DFT results

formula & symmetry & system & method & remark & result \\
\hline
Cu (copper) & - & neutral interstitial H atom, 27-atom cell, μ$_{i}$ = μ$_{i}$(pure element) & SevenNet-0 (machine-learned potential) & - & formation energy 0.42 eV \\
SrCaTi$_{2}$O$_{6}$ & No. 121 & Ba-on-Sr substitution, substitution level 1/4 & DFT-r2SCAN & - & lattice constant a 5.465 Å; lattice constant c 7.857 Å; mean distance from the doped site to its 12 nearest neighbours 2.795 Å; change in volume per atom 1.046 % \\
TiCrC$_{2}$ & No. 166 & - & PET-OMat-S (machine-learned potential) & without LO-TO splitting & highest zone-center phonon 690 cm⁻¹ \\
BaZnPF & No. 129 & (1 0 0)-oriented surface, thickness t = 6.3 Å & RPBE & doubtful: it includes the strain energy of another functional's geometry & surface energy 0.50 J/m² \\